Calculated properties

ordered Ba0.5Sr0.5F (R-3m), (0001) biaxial strain, ε = +1.5%; PET-MAD-S 1.6 (machine-learned potential); energy relative to the unstrained cell 2.825 meV/atom; mean in-plane stress, positive in tension 1.046 GPa
iron tetranitride (P-1), (001) biaxial strain, ε = -2%; PET-OMat-S (machine-learned potential); energy relative to the unstrained cell 12.30 meV/atom; mean in-plane stress, positive in tension -13.88 GPa
strontium hafnate (Cmcm), (010) biaxial strain, ε = +3%; MACE-MPA-0 (machine-learned potential); energy relative to the unstrained cell 22.32 meV/atom; mean in-plane stress, positive in tension 8.392 GPa
YScGe2O7 (C2), (001) biaxial strain, ε = -2.4%; r²SCAN; energy relative to the unstrained cell 9.653 meV/atom; mean in-plane stress, positive in tension -5.000 GPa
MgCd7SSe7 (P3m1), -1.5% biaxial strain in the (0001) plane; PET-OMAD-S+D3(BJ) (machine-learned potential); energy relative to the unstrained cell 3.070 meV/atom; mean in-plane stress, positive in tension -1.250 GPa
Ag2AlAsS4 (P1), +2.4% biaxial strain in the (001) plane, other dimensions held; PET-MAD-S 1.6 (machine-learned potential); energy relative to the unstrained cell 5.819 meV/atom; mean in-plane stress, positive in tension 0.911 GPa
magnesium orthogermanate (Imma), uniaxial strain ∥ [001]: +2%; r²SCAN; energy relative to the unstrained cell 2.378 meV/atom; uniaxial stress, positive in tension 3.676 GPa
tetragonal silver gallium sulfide, (001) biaxial strain, ε = -4.5%; PBEsol; energy relative to the unstrained cell 19.72 meV/atom; mean in-plane stress, positive in tension -3.448 GPa
Mg2Si (Fm-3m), -3.6% uniaxial strain along [001]; SCAN; energy relative to the unstrained cell 10.94 meV/atom; uniaxial stress, positive in tension -4.600 GPa
WSi (P4/nmm), uniaxial strain ∥ [100]: +1%; PET-OMAD-S (machine-learned potential); energy relative to the unstrained cell 0.876 meV/atom; uniaxial stress, positive in tension 2.033 GPa
Cu2ZnI4 (I-42m), +2% uniaxial strain along [100], other dimensions held; GFN1-xTB (tight binding); energy relative to the unstrained cell 1.138 meV/atom; uniaxial stress, positive in tension 0.539 GPa
BiSbAlS4Br (Cm), (001) biaxial strain, ε = -1.6%; rVV10; energy relative to the unstrained cell 3.311 meV/atom; mean in-plane stress, positive in tension -1.373 GPa